C substituting for N neighboring a N vacancy in c-BN (charge +1, spin 1/2, about Cs symmetry, nucleus: B with 1 C at 1.49 Å and 2 N at 1.50 Å, 2.94 Å from the atom with the most spin) was studied in r2SCAN on HSE06 geometries, where its quadrupole coupling eQVzz/h of ¹¹B equals 4.02 MHz and its net spin on the atom (in its Voronoi cell) equals 0.085 electrons.